First-principles data

MACE-MPA-0 (machine-learned potential) predicts that Ni3Pd2Ag3 (C2) has a transverse elastic wave velocity in the polycrystal of 2.125 km s⁻¹ and a θD from the mean sound velocity of 289.5 K.